Q: What does r²SCAN+rVV10 give for AlTlS2 (C2/c, No. 15)?
A: The theoretical least direct gap is 2.25 eV.